First-principles data

rev-vdW-DF2 run on AlI3* → AlI2* + I* on the Al-terminated θ-CuAl2(001) surface (remark: this method missed its lab check; an earlier saddle may be higher; no saddle was found on the path) finished: activation energy along the proposed path, from the adsorbed reactant = 0.10 eV, E_a,app along the proposed path (gas-phase reactant as reference) = -2.08 eV
optB88-vdW//rev-vdW-DF2 run on Ta(NH2)I3(ads) → Ta(NH)I3(ads) + H(ads) on ε-TaN(10-11) (N termination) (remark: the same calculation in rev-vdW-DF2 missed its lab check; the barrier may be far too high, as the path may not begin at the reactant's lowest pose; no saddle was found on the path; a reactant or product has no intact minimum; further bonds break past the saddle) finished: activation energy along the proposed path, from the adsorbed reactant = 0.78 eV
RPBE//rev-vdW-DF2 run on Mo(PF2)(PF3)* → Mo(PF2)* + PF3* on Mo(110) (remark: no saddle was found on the path) finished: activation energy along the proposed path, from the adsorbed reactant = 0.40 eV
RPBE//rev-vdW-DF2 run on Cl atom transfer from adsorbed SiCl2CH3 to the Si-terminated (112) surface of tetragonal MoSi2, leaving SiClCH3* (remark: no saddle, as the path falls straight to the products) finished: activation energy along the proposed path, from the adsorbed reactant = 0.76 eV
r²SCAN+rVV10//rev-vdW-DF2 run on reaction IrO(EtCp)* → IrO* + (EtCp)* on Ir(211) (remark: the same calculation in rev-vdW-DF2 missed its lab check; no saddle, as the path falls straight to the products) finished: activation energy along the proposed path, from the adsorbed reactant = 0.11 eV
optB88-vdW//rev-vdW-DF2 run on the reaction SiF2* → SiF* + F* on Ru/Si-terminated CsCl-type RuSi(110) (remark: the same calculation in rev-vdW-DF2 missed its lab check; no saddle, and the path may rise further) finished: activation energy along the proposed path, from the adsorbed reactant = 0.79 eV, E_a,app along the proposed path (gas-phase reactant as reference) = -1.47 eV
RPBE//rev-vdW-DF2 run on reaction Al(CH3)2(Cp)* → Al(CH3)2* + (Cp)* on Al/Ni-terminated NiAl(110) (remark: no saddle was found on the path; the reactant is unbound in this method, so this means little) finished: activation energy along the proposed path, from the adsorbed reactant = 0.00 eV
RPBE//rev-vdW-DF2 run on splitting of Ta(CH3O)5* into Ta(CH3O)4* and CH3O* on the Al3Ta(110) surface with aluminum as the outermost layer (remark: no saddle, as the path falls straight to the products) finished: activation energy along the proposed path, from the adsorbed reactant = 0.75 eV, E_a,app along the proposed path (gas-phase reactant as reference) = -0.62 eV
rev-vdW-DF2 run on dissociation of adsorbed SiI2 into adsorbed SiI and I on Cu(111) (remark: this method missed its lab check; no saddle was found on the path) finished: activation energy along the proposed path, from the adsorbed reactant = 0.00 eV, E_a,app along the proposed path (gas-phase reactant as reference) = -2.27 eV
RPBE//rev-vdW-DF2 run on reaction SiBr3* → SiBr2* + Br* on Si-terminated ZrSi2(021) (axes c < a < b) (remark: no saddle was found on the path) finished: activation energy along the proposed path, from the adsorbed reactant = 0.37 eV
optB88-vdW//rev-vdW-DF2 run on the reaction W(Cp)* → W* + (Cp)* on W(110) (remark: the same calculation in rev-vdW-DF2 missed its lab check; no saddle, and the path may rise further) finished: activation energy along the proposed path, from the adsorbed reactant = 0.33 eV
RPBE//rev-vdW-DF2 run on reaction Ti(C6H6)* → Ti* + C6H6* on Si-terminated TiSi(210) (axes b < c < a) (remark: no saddle was found on the path) finished: activation energy along the proposed path, from the adsorbed reactant = 1.52 eV
rev-vdW-DF2 run on SiI2N(C(CH3)(NCH3))(CH3)* → SiIN(C(CH3)(NCH3))(CH3)* + I* on the Si-terminated NiSi2(111) surface (remark: this method missed its lab check; no saddle was found on the path) finished: activation energy along the proposed path, from the adsorbed reactant = 0.00 eV
rev-vdW-DF2 run on the reaction Al(C2H5)2(Cp)* → Al(C2H5)2* + (Cp)* on Al-terminated γ-TiAl(110) (remark: this method missed its lab check; no saddle was found on the path; a reactant or product has no intact minimum; further bonds break past the saddle) finished: activation energy along the proposed path, from the adsorbed reactant = 0.24 eV, E_a,app along the proposed path (gas-phase reactant as reference) = -0.95 eV
r²SCAN+rVV10//rev-vdW-DF2 run on Cl–H bond cleavage in adsorbed HCl, leaving Cl* and H*, on RuAl(100) with Al termination (remark: the same calculation in rev-vdW-DF2 missed its lab check; no saddle was found on the path) finished: activation energy along the proposed path, from the adsorbed reactant = 0.15 eV, E_a,app along the proposed path (gas-phase reactant as reference) = -0.15 eV
rev-vdW-DF2 run on the reaction Co(CO)(NO)* → Co(NO)* + CO* on Si-terminated CoSi2(111) (remark: this method missed its lab check; no saddle, as the path falls straight to the products) finished: activation energy along the proposed path, from the adsorbed reactant = 0.73 eV